Calculated properties

Calculations on a Pt dopant on an Al site (PtAl) in 2H-AlN (1 in every 36 substituted) with DD-RSH-CAM (remark: doubtful) yield a calculated widest gap in the density of states around E_F of 3.264 eV. In experiments on undoped AlN (2H, P63mc), the band gap is 6.05 eV (direct).

Calculations on the neutral Ar interstitial (Ar_i) in Ba4LaO12Sn3 (space group Im-3m, No. 229) (relative to the pure elements, supercell of 40 atoms) with BEEF-vdW (remark: doubtful: it includes the strain energy of another functional's geometry) yield a defect formation energy of 5.7 eV.

With DFT-r2SCAN, we obtain for C6Hf5Ta (space group C2/m, No. 12) a V/N of 12 Å3/atom.

Calculations on InMgNi (space group Pnma, No. 62) with DFT-PBEsol yield a V/N of 18 Å3/atom.